* α-cristobalite SiO2(101) with 4.9 single silanols per nm², band of the bend of OH bonded to Si (mixed with the Si-O stretch of OH bonded to Si; motion of the slab's own bonds; the higher in wavenumber of 2 such; 2 modes per cell) at the reacting site before the step O-SiMe3* + SiCl4 → O-SiCl3* + SiMe3Cl (earlier: SiMe3(NMe2) binds at O-H and loses NMe2 as HNMe2), 1.6 nm² cell: HSE06-D3(BJ) (remark: such values missed their lab check in r2SCAN+rVV10) harmonic wavenumber (intensity-weighted mean) 978 cm-1
* CH3CH* → CH3* + CH* on Hf/N-terminated HfN(100): rev-vdW-DF2 C-C distance in the transition state (breaking bond) 2.10 Å, magnitude of the transition state's imaginary frequency (rigid slab) 430 cm-1, net Bader charge on the adsorbate in the transition state -0.48 e, zero-point correction to the forward barrier -0.03 eV
* nitrogen substituting for oxygen near the interface of amorphous Al2O3 on amorphous InGaZn4O7, distance to interface 1 = 0.8 Å, in a-Al2O3, nearest neighbors 2 × Al, 1 × Zn: TASK (remark: one site in one model; the same calculation in HSE06 missed its lab check) effective correlation energy U (charge 0) 1.97 eV
* antipolar orthorhombic (Pbca) Hf0.5Zr0.5O2 doped with 3.12 cat.% Be, charge-compensated by oxygen vacancies on 1.56% of the O sites, εxx = εyy = +2% referred to the polar phase's (001) plane, this phase's own lowest-energy orientation, one SQS realization, Zr16Hf15BeO63: r2SCAN+rVV10 mean Bader charge of Be 1.75 e, mean Bader charge of Hf 2.73 e, mean Bader charge of Zr 2.69 e, mean Bader charge of O -1.36 e
* RuO2(110) at zero adsorbate coverage, etch step *OH + *OH → *O + H2O(g) (H2O forming from OH and a neighbouring OH; once the site has reacted with 2 HCl), 1.18 nm^2 surface supercell: transition-state theory on rev-vdW-DF2//r2SCAN+rVV10 (remark: not checked against measurements; its electronic state is in doubt; r2SCAN+rVV10's magnetism here may be an artefact; the initial surface may have a lower form; the products lie above the transition state) log10 of the rate constant of crossing the barrier in s⁻¹ (25 °C) -18.7, log10 of the rate constant of crossing the barrier in s⁻¹ (250 °C) -4.7, log10 of the rate constant of crossing the barrier in s⁻¹ (600 °C) 2.7
* amorphous BN with sp² bonding, reaction B-N + H2S → B-SH + H-N of one molecule with one B-N bond, transition state at one 1.41 Å bond chosen for its low TS energy, attacked B coordinated by 3 N, leaving N by 3 B at 112° and 123° to that bond: r2SCAN+rVV10 (remark: the glass is a bond-switching model; other bonds change too; the highest of 2 saddles; the attacked bond doesn't fully break) distance from the attacked B to the leaving N 1.53 Å, distance from the attacked B to the molecule's S 2.53 Å, distance from the molecule's S to the transferred H 2.33 Å, distance from the leaving N to the transferred H 1.03 Å
* Ni(CH3CH(CH2)NC(CH3)NCH(CH3)CH3) adsorbed on Ni/Si-terminated NiSi(010) (axes b < a < c): rev-vdW-DF2 shortest bond from adsorbate Ni to surface Si 2.22 Å, shortest bond from adsorbate Ni to surface Ni 2.41 Å, shortest bond from adsorbate C to surface Si 1.93 Å, shortest bond from adsorbate N to surface Si 1.84 Å, shortest bond from adsorbate N to surface Ni 2.09 Å, longest C-C bond length within the adsorbate 1.54 Å
* CuAl2 (No. 140), freestanding 1.12 nm (101) film, 18 atomic planes, both surfaces ending in Al 0.34 Å above the adjacent Cu plane as cut, ordered Cl overlayer adsorbed on the upper surface at a coverage of 4.3 atoms nm⁻²: r2SCAN (remark: this method missed its lab check on elements' work functions) work function (mean of the top and bottom faces) 4.76 eV
* CH3F* dissociation to CH3* + F* on the RuAl(110) surface exposing both Al and Ru: harmonic transition-state theory on r2SCAN+rVV10//rev-vdW-DF2 (remark: the same calculation in rev-vdW-DF2 missed its lab check on barriers; the saddle is mainly another motion than the bond's breaking; the slab's lower magnetic state isn't used; further bonds break past the saddle) log10 of the forward rate constant in s⁻¹ (200 °C) 7.7, log10 of the forward rate constant in s⁻¹ (300 °C) 8.5, log10 of the forward rate constant in s⁻¹ (400 °C) 9.0, log10 of the backward rate constant in s⁻¹ (300 °C, per site at unit coverages) -4.8, log10 of the reaction probability per collision from the gas (300 °C) -3.0
* thermal ALD recipe for Co on Co(0001) (Co(acac)2 dose, purge, H2O dose, purge), doses: 10 Pa for 2 s then 100 Pa for 10 s, with 5 s purges, acac: acetylacetonate: a mean-field microkinetic model on rev-vdW-DF2 (worse than guessing on published processes) (remark: this model missed its lab check; may miss an oxide, with no Hubbard U; the model has no sink for the precursor's carbon, so any that stays limits growth; saturation is unsure, as dense layers rebuild the surface; self-limited growth, with solid C favoured) net Co growth per cycle (200 °C) 0.23 atoms/nm²
* N2H4 on hydroxylated bixbyite In2O3(111) with 3.4 bridging OH per nm², adsorbed without dissociation, 0.56/nm²: r2SCAN+rVV10 deformation energy of the surface 0.34 eV, deformation energy of the adsorbate 0.12 eV, interaction energy of the deformed adsorbate and surface -1.92 eV, nonlocal dispersion term of the adsorption energy -0.26 eV, zero-point energy change on adsorption 0.09 eV, highest harmonic wavenumber of the adsorbate 3528 cm-1
* the aqueous cleavage of the Si-Ge bond of Si(OH)3-Ge(GeH3)3 (a cluster model of SiGe) by OH⁻, 3 further explicit waters, etchant at 1 mol/L, associative path: LC-ωPBE-D3(BJ)/SMD//B3LYP-D4 (remark: this method missed its lab check; in ωB97M-V/SMD it lies below a neighboring minimum, so is no barrier from that side) Gibbs energy of the second transition state relative to the separated reactants (Si-Ge breaks, 25 °C) 17.3 kJ/mol